Calculations on 2H-AlAgO2 (temperature: 300) with Boltzmann equation in PET-MAD (on a structure that the potential relaxed and DFT didn't) yield a phonon mean free path at 50% cumulative lattice thermal conductivity at room temperature (BTE, machine-learning potential) of 45.9 nm.